Calculated properties

formula  case  method  remark  result
the aqueous cleavage of the Si-H bond of Si(OH)3-H by water  3 further explicit waters, in pure water, associative path  PBE0-D3(BJ)/SMD//B3LYP-D4  this method missed its lab check  Gibbs energy barrier at 25 °C (largest rise from the reactants or any minimum reached first) 94.7 kJ/mol; log10 of the Eyring rate per bond in s⁻¹ (25 °C, in pure water) -3.8
aqueous-phase scission of the zirconium–oxygen bond in Zr(OH)3-OZr(OH)3 (a molecular model for ZrO2) by the F⁻ ion  3 additional explicit waters, etchant concentration 1 mol L⁻¹, via initial coordination of the entering ligand to the metal, not the lowest route located  PBE0-D3(BJ)/SMD//B3LYP-D4  this method missed its lab check; the metal has fewer neighbors than in many solids, so may react far more easily than its film; the metal may hold too few waters; ωB97M-V's barriers on metals are below measured ones; forms with a further bridge, which can be much lower, were left out  Gibbs energy barrier at 25 °C (largest rise from the reactants or any minimum reached first) 47.0 kJ/mol
aqueous cleavage of the Si-H bond of Si(SiH3)3-H (a cluster model of silicon) by acid hydrolysis with H3O⁺  microsolvated by 3 additional H2O, c(etchant) = 1 mol/L, direct path without an adduct  DLPNO-CCSD(T)/CBS//B3LYP-D4 plus ωB97M-V/SMD solvation  this method missed its lab check; probably too high, as the hydronium must stay beside the bond  Gibbs energy barrier at 25 °C (largest rise from the reactants or any minimum reached first) 150.5 kJ/mol; log10 of the Eyring rate per bond in s⁻¹ (25 °C, 1 mol/L of etchant) -13.6
the aqueous cleavage of the Si-N bond of Si(NH2)(OH)2-NH2 (a cluster model of silicon nitride) by HF2⁻  3 further explicit waters, etchant at 1 mol/L, an alternative to the lowest path found, associative path  PBE0-D3(BJ)/SMD//B3LYP-D4  this method missed its lab check; ωB97M-V's Si-N barriers are far below those from measured etch rates  Gibbs energy barrier at 25 °C (largest rise from the reactants or any minimum reached first) 46.1 kJ/mol